Calculated properties

Calculations on substitutional iron on the nickel site (Fe_Ni) (next to 11 Ni and 1 Ta) in TaNi₈ (I4/mmm, no. 139) (1 out of 24) with DFT (r2SCAN) yield a density of states within about 0.4 eV of the Fermi level of 0.848 states/eV per atom, a spin polarisation near the Fermi level of -51.07 %, a net spin moment of the cell of 9.879 μB and a largest spin moment on one atom of 3.062 μB.
With DFT (r2SCAN), we obtain for a neutral La-on-Ga antisite in La2Cu3Ga (Fmmm) (36-atom cell) a density of states within about 0.4 eV of the Fermi level of 0.802 states/eV per atom.
With r2SCAN-L, we obtain for a neutral yttrium vacancy defect (Vac_Y) in YNi₃Si₂ (P6₃/mmc, no. 194) (periodic cell with 36 atoms) a density of states within about 0.4 eV of the Fermi level of 0.578 states/eV per atom.
Calculations on substitutional phosphorus on the tellurium site (P_Te) (site 2 of 2) in Sn₂AsTe (P-3m1, no. 164) (1 out of 9) with N12 yield a density of states within about 0.4 eV of the Fermi level of 0.480 states/eV per atom.
Calculations on substitutional tin on the aluminum site (Sn_Al) (site 1 of 4) in ordered Sr₀.₇₅Ca₀.₂₅Al₂ (P3m1, no. 156) (1 out of 24) with optB88-vdW yield a density of states within about 0.4 eV of the Fermi level of 0.487 states/eV per atom.
With GAM, we obtain for Ca₂Co₄Ge₃P (P4mm, no. 99) a density of states within about 0.4 eV of the Fermi level of 0.607 states/eV per atom, a spin polarisation near the Fermi level of 7.25 % and a largest spin moment on one atom of 0.531 μB.
With DFT (LDA), we obtain for substitutional nitrogen on the oxygen site (N_O) in a sheet of SnO (5.56% N-doped) a density of states within about 0.4 eV of the Fermi level of 0.158 states/eV per atom.
Calculations on a neutral calcium-on-aluminum antisite defect (Ca_Al) (site 3 of 3) in Ca₂Pt₃PdAl₄ (P-4m2, no. 115) (periodic cell with 30 atoms) with DFT-PBEsol yield a density of states within about 0.4 eV of the Fermi level of 0.458 states/eV per atom.